Computed values

We ran LDA on Rh6Cu3SnSi2 [Immm] (remark: doubtful: it includes the strain energy of another functional's geometry) and found that its enthalpy of mixing ΔH<sub>mix</sub> from the Fm-3m end members Rh<sub>2</sub>CuSi and Rh<sub>2</sub>CuSn is 9.631 meV/atom.